DFT results

With r²SCAN, we obtain for an O atom (bonded to 2 In, 1 Ga and 1 Zn; 3.09 Å from the defect) at an O vacancy holding one H (charge +1; as H on metal; the missing O was bonded to 2 In and 1 Ga; nearest metals Ga at 1.8 Å, In at 2.3 Å, In at 2.7 Å, Zn at 3.2 Å and In at 3.5 Å) in a-InGaZnO4 (low density, 4.75 g/cc) (remark: such values missed their lab check; a learned potential made the glass) an oxygen-17 quadrupolar coupling C_Q of -2.13 MHz and an asymmetry parameter η of the electric field gradient tensor of 0.34.